Simulation summary

tetragonal As1 Ru1 Sr1 (P4/nmm, #129)
functional: r2SCAN+D3(BJ)
enthalpy of formation: -0.73 eV atom⁻¹

PbAg2C2O6 (P-3)
functional: HSE06+BSE
binding energy of the lowest zero-momentum exciton: 0.818 eV
energy of the first bright exciton: 3.588 eV
n(589 nm) with excitonic effects: 2.011